Computed values

formula	symmetry	system	method	remark	result
Zn₃Al(110) slab	#123	film thickness 5.9 Å	mBEEF	doubtful	DOS within ~0.2 eV of EF 0.441 states/eV per atom
In₃GaAl₂Sb₆	#3	thallium substituting for indium (site 1 of 2), 1/6 substitution	HSE	doubtful: it includes the strain energy of another functional's geometry	ΔE_sub 0.66 eV